tantalum boride TaB (space group Cmcm, #63), (001) face, 6.3 Å film | WC (remark: doubtful: it includes the strain energy of another functional's geometry) | γ_surf: 3.78 J/m²